DFT results

Compound, Symmetry, Functional, √⟨u_a²⟩ of Mg at 298 K [Å], rms displacement of Mg along the b axis at 298 K [Å], Mg c-axis RMS displacement at 298 K [Å], √⟨u_a²⟩ of B at 298 K [Å], rms displacement of B along the b axis at 298 K [Å], B c-axis RMS displacement at 298 K [Å]
Mg8B5N10I, "Imma, orthorhombic", r²SCAN, 0.096, 0.092, 0.090, 0.083, 0.094, 0.092